{"formula": "SiO2/4H-SiC (polar faces)", "case": "added S atom (bonded to 1 H at 1.34 Å and 2 Si at 2.27 to 2.42 Å; 1.3 Å into the amorphous SiO2 from the interface at the Si face (0001) of 4H-SiC) at a Si dangling bond (backed by three C) with added SH (charge 0; 0.8 Å into the amorphous SiO2 from the interface at the Si face (0001) of 4H-SiC) in a stack", "xc": "r2SCAN ΔSCF on HSE06 geometries", "remark": "atoms' shifts narrowly missed their lab check; one small model of the interface", "binding-energy separation between the S 2p3/2 core level and the 4H-SiC VBM (calibrated with one measured line) [eV]": 161.67}
{"formula": "(101) surface of α-cristobalite SiO2 with a single-silanol density of 4.9 nm⁻²", "case": "S atom (in C8H19MoN2S; bonded to H and Mo; accepting an H bond from O) of the adsorbed product of the step O-Mo(NtBu)2(NMe2)* + H2S → O-Mo(NtBu)2(SH)* + HNMe2 (earlier: Mo(NtBu)2(NMe2)2 binds at O-H and loses NMe2 as HNMe2), 0.61 nm⁻² coverage", "xc": "r2SCAN ΔSCF on r2SCAN+rVV10 geometries", "remark": "its lab check passed, but had no case like this; the product may have lower forms", "binding energy E_b of the sulfur 2p3/2 level with respect to the vacuum level of the surface without adsorbates (calibrated to one measured line) [eV]": 168.14}
{"formula": "hydroxylated (-111) surface of monoclinic HfO2 with 2.3 terminal and 2.3 bridging OH groups per nm²", "case": "S atom (bonded to 2 O, and to O of the surface) of intact adsorbed SO2, 0.76 nm⁻² coverage", "xc": "HSE06 ΔSCF on r2SCAN+rVV10 geometries", "remark": "its lab check passed, but had no case like this; less sure, as electrons probably drifted into a level that the hole pulls down", "binding energy E_b of the sulfur 2p3/2 level with respect to the vacuum level of the surface without adsorbates (calibrated to one measured line) [eV]": 172.74}
{"formula": "hydroxylated m-ZrO2(-111) at a bridging OH coverage of 4.5 nm⁻²", "case": "S atom (bonded to 3 O and C) of intact adsorbed MeSO3H, 0.75 nm⁻² coverage", "xc": "r2SCAN ΔSCF on r2SCAN+rVV10 geometries", "remark": "its lab check passed, but had no case like this; at best metastable, as a reacted form is lower; a bond of the surface opens", "binding energy E_b of the sulfur 2p3/2 level with respect to the vacuum level of the surface without adsorbates (calibrated to one measured line) [eV]": 173.56}
{"formula": "a-HfO2-coated a-In2O3", "case": "added S atom (bonded to 3 O at 1.50 to 1.51 Å and 1 In at 2.68 Å; 2.2 Å into the amorphous HfO2 from the interface) at an O vacancy with added S (charge +6; 2.2 Å into the amorphous HfO2 from the interface) in a stack", "xc": "HSE06 ΔSCF", "remark": "atoms' shifts narrowly missed their lab check; one small model of the interface; includes a wider rearrangement of the stack", "XPS binding energy of S 2p3/2 from the valence-band edge of amorphous In2O3, with single-line calibration to experiment [eV]": 166.41}
{"formula": "a-Al2O3-coated a-InGaZn4O7", "case": "added S atom (bonded to 3 O at 1.47 to 1.59 Å; 0.9 Å into the amorphous Al2O3 from the interface) at an O vacancy with added S (charge +6; 0.9 Å into the amorphous Al2O3 from the interface) in a stack", "xc": "r2SCAN ΔSCF on HSE06 geometries", "remark": "atoms' shifts narrowly missed their lab check; one small model of the interface; includes a wider rearrangement of the stack; an unsure alignment; atoms move off their sites; the passivant doesn't stay bonded at the defect", "core-level S 2p3/2 binding energy (on a scale that puts the mean O 1s line of the amorphous Al2O3 at 531 eV, calibrated to one measured line of each element) [eV]": 169.04}